DFT results

| Compound | Symmetry | System | Method | Remark | Result |
|---|---|---|---|---|---|
| Sr2BN2I | P2_1/m, #11 | at T = 300 K | r2SCAN | - | 50% thermal conductivity accumulation frequency at 100 nm grain size 52 cm-1; 90% thermal conductivity accumulation frequency at 100 nm grain size 152 cm-1 |
| MgAs2 | I4122 | - | r2SCAN | - | NLO coefficient d_powder 0.00 pm/V; maximum SHG coefficient d for parallel pump and harmonic polarizations 0.00 pm/V |
| Mo2CrTlO8 | Pnma, #62 | - | r2SCAN+U | - | average phonon frequency of the Tl atoms 43 cm-1; average phonon frequency of the Cr atoms 306 cm-1; average phonon frequency of the Mo atoms 298 cm-1; average phonon frequency of the O atoms 436 cm-1 |
| ordered MoSe0.5S1.5 | P3m1, #156 | - | r2SCAN and r2SCAN+rVV10 | - | no 3.891; index of refraction for c-polarized light 2.462 |
| Ag5AuF4 | Cm | - | r2SCAN | - | E above hull 36 meV/atom; cohesion energy 3.05 eV atom⁻¹; ρ_calc 8.35 g/cm³; ΔEf with SOC -0.914 eV atom⁻¹ |
| ZnMnCrS4 | Imma | at 300 K | r2SCAN | metallic, and in good metals electrons carry most of the heat; the lattice part leaves out scattering by electrons, so may be too high | phonon thermal conductivity 9.7 W/m-K; isotope-pure lattice thermal conductivity (LTC) 9.7 W/m-K; lattice thermal conductivity at a crystallite size of 100 nm 4.7 W/m-K; lattice thermal diffusivity 4.7 mm²/s; isochoric volumetric heat capacity 2.05 MJ/(m³ K); heat-capacity-weighted anharmonic linewidth-to-frequency ratio in percent 1.5 |
| CoLa3SiS7 | P6_3, #173 | - | r2SCAN and HSE06 | - | frequency of the highest polar LO mode 571 cm-1 |
| InAl7N8 | Cm | at 600 K | r2SCAN | - | phonon thermal conductivity 36 W/m-K; isotope-pure lattice thermal conductivity (LTC) 36 W/m-K; lattice thermal conductivity at a crystallite size of 100 nm 18 W/m-K; lattice thermal diffusivity 11 mm²/s; isochoric volumetric heat capacity 3.30 MJ/(m³ K); heat-capacity-weighted anharmonic linewidth-to-frequency ratio in percent 0.64 |
| PtScP | Pnma, #62 | - | HSE06 with spin–orbit coupling | - | intrinsic c-axis conductivity per unit relaxation time (σc/τ) at T = 300 K 21 ×10¹⁸ per Ω m s; intrinsic c-axis conductivity per unit relaxation time (σc/τ) at T = 600 K 22 ×10¹⁸ per Ω m s; intrinsic c-axis conductivity per unit relaxation time (σc/τ) at T = 900 K 24 ×10¹⁸ per Ω m s |
| GeP2Se6 | R3 | - | r2SCAN with spin–orbit coupling | The undoped crystal's own electrons and holes change the coefficient by 10 μV/K or more up to 10¹⁸ per cm³ at 600 K and up to 10²⁰ at 900 K, and the second set's often at heavier doping and lower temperature too. Those values, of which some even have their sign reversed, hang on the gap, and on giving electrons and holes the same relaxation time. r2SCAN usually makes a gap too narrow. HSE06 gives these bands a gap of 1.01 eV | intrinsic Seebeck coefficient along the a axis at 600 K -296 μV K⁻¹; intrinsic Seebeck coefficient along the a axis at 900 K -185 μV K⁻¹; Seebeck coefficient along c at zero doping and T = 600 K -469 μV K⁻¹; Seebeck coefficient along c at zero doping and T = 900 K -342 μV K⁻¹ |
| ordered Ga0.25Al1.75O3 | R-3, #148 | - | r2SCAN | - | static dielectric constant κ 10.4 |
| Ag2ZnI4 (silver tetraiodozincate) | Pmn2_1, #31 | - | HSE06 | - | electronic part of the relative permittivity (εel) 4.30; refraction index 2.07; optical anisotropy Δn 0.048; reflectivity below the band gap 0.122; high-frequency polarizability α∞ 30.4 Å³ per formula unit |
| UCsO3Cl | P2_1/m, #11 | - | r2SCAN | - | Fröhlich α (electrons) 29.7; hole–LO-phonon Fröhlich coupling αh 12.1; average ħω_LO 36 meV |
| CuSe2O5 (copper diselenite) | C2/c, #15 | - | r2SCAN+rVV10 | - | E above hull 0.0 meV/atom; cohesion energy 3.79 eV atom⁻¹; ρ_calc 4.62 g/cm³ |
| MgBi2Se4 | R-3m, #166 | - | HSE06 with spin–orbit coupling | - | undoped electrical conductivity over relaxation time along the a axis at 300 K 4.2e-05 ×10¹⁸ per Ω m s; undoped electrical conductivity over relaxation time along the a axis at 600 K 0.018 ×10¹⁸ per Ω m s; undoped electrical conductivity over relaxation time along the a axis at 900 K 0.17 ×10¹⁸ per Ω m s; intrinsic c-axis conductivity per unit relaxation time (σc/τ) at T = 300 K 2.2e-05 ×10¹⁸ per Ω m s; intrinsic c-axis conductivity per unit relaxation time (σc/τ) at T = 600 K 0.0079 ×10¹⁸ per Ω m s; intrinsic c-axis conductivity per unit relaxation time (σc/τ) at T = 900 K 0.064 ×10¹⁸ per Ω m s |
| Mo2Cu3O10 | P2_1/c, #14 | - | r2SCAN | has imaginary modes | largest imaginary phonon frequency -81 cm-1 |